First-principles data

Calculations on the etch step (*NH)2(*O)SiF + H2O(g) → (*NH)(*O)SiF(OH) + *NH2 (H2O breaking the Si-N back bond; NH in place of two of the site's O neighbours) on SiO2(101) (α-cristobalite) with a surface hydroxyl density of 4.9 nm⁻² in the form of single silanols (1.63 nm^2 surface supercell) with ωB97M-V//r2SCAN+rVV10 (remark: not checked against measurements) yield a ΔE_ads before reaction (negative if bound) of -0.60 eV and a reaction energy from the separated reactants to the product of -0.05 eV.

With ωB97M-V//r2SCAN+rVV10, we obtain for the reaction Ge2H6(g) + H* → GeH3* + GeH4(g) (exchange with a surface group; the molecule's Ge atom gives one of its own H atoms to the leaving group, and takes the surface's) at a surface Si atom on H-covered Si(110) (1.25 nm² cell) (remark: not checked against measurements) an adsorption energy of the reactant before it reacts (negative values mean binding) of -0.30 eV, an energy change on going from the separated reactants to the separated products of -0.09 eV, a ΔE_rxn from the separated reactants to the adsorbed products, prior to desorption of -0.30 eV and an energy cost of desorbing the gaseous product from the surface of 0.21 eV.